orthorhombic YTaO4 (yttrium tantalate) (Cmmm, No. 65) / WC (remark: doubtful) / electron band mass: 0.85 m_0
rhombohedral GaSc4N5 (R-3m, No. 166) / PBE / electron band mass: 0.32 m_0